First-principles data

Cs2 In1 K1 P2 [Ibam] | DFT (r2SCAN) | density: 3.83 g/cm³ | energy above competing phases: -34 meV/atom | cohesive energy: 2.46 eV/atom
O6 Pa2 Ra1 [P4/mmm] | hybrid DFT (HSE06) | theoretical band gap: 4.89 eV
La2 Mg1 O6 V1 [P2₁/c] | r²SCAN+U | net magnetic moment: 0.10 μB/atom
As1 Te1 Th1 [P4/nmm] | r²SCAN+rVV10 | formation energy: -1.37 eV/atom